Crystal & Symmetry & System & Theory & Result \\
\hline
Al10MgO16 & R3m & point defect V_O^{0} (site 4 of 8), 27-atom cell, from the pure elements & PBEsol & defect formation energy 6.59 eV \\
(010)-oriented IrLaZn surface & Pnma & 8.3 Å film & PBEsol & surface formation energy 1.25 J m⁻² \\
δ-Pd2Al3 & P-3m1 & (11-20) surface, 4.2 Å film & r2SCAN & density of states within about 0.2 eV of the Fermi energy 0.589 states/eV per atom \\
Bi2O2S & Pnnm & - & mBEEF & computed energy band gap 1.15 eV \\
W2TiSi2C5 & R3m & Ge substituting for Si (site 2 of 2), 1 in 8 & rev-vdW-DF2 & density of states within about 0.4 eV of the Fermi energy 0.406 states/eV per atom \\
Ti13Nb3 & Amm2 & Hf substituting for Ti (site 1 of 7), 1 in 26 & r2SCAN & density of states within about 0.4 eV of the Fermi energy 1.295 states/eV per atom \\
(100)-oriented As2HfTi2Zr surface & I4mm & 3.7 Å film & r²SCAN+SOC & computed energy band gap 0.00 eV \\
Al2C4Ta5Zr & P-3m1 & point defect W_Ta (site 3 of 3), 1 in 20 & HISS & density of states within about 0.4 eV of the Fermi energy 0.188 states/eV per atom \\
TiNb3C2As2 & P3m1 & (11-20) surface, 4.9 Å film & r²SCAN+rVV10 & work function φ 4.20 eV \\
Al5IrNiRu3 & P4mm & point defect Cu_Ni, 1 in 4 & r²SCAN+rVV10 & ΔE_sub 0.54 eV \\
(11-20)-oriented ClCsF6 surface & R-3m & 11.4 Å film & PBEsol & E_vac − E_CBM 4.75 eV \\
Ca3OSi & Imma & point defect C_Si, 1 in 6 & PET-OMat-S (machine-learned potential) & ΔE_sub 3.15 eV \\